Computed values

## Er2B2O5Cl2 (space group Pbam)
DFT-HSE06 results
remark: 4f levels left out
theoretical smallest direct gap: 6.62 eV

## RbNa2PuBr6 (space group R3)
DFT-HSE06 results
theoretical smallest direct gap: 3.56 eV